Within r2SCAN molecular dynamics, the recoil ejection of C from the surface of 4H-SiC(0001), with one H on each top Si atom (kick 50° from the outward normal at a random open azimuth to the C atom, which has 4 C-Si bonds to the surface and lies 2.10 Å below the highest atom, 0.98 nm² cell at 0 K) (remark: not checked against measurements) is found to have an outward E_kin of C after escape (estimate for 21.06 eV recoil) of 0.78 eV and an outward E_kin of C after escape (estimate for 29.28 eV recoil) of 4.97 eV.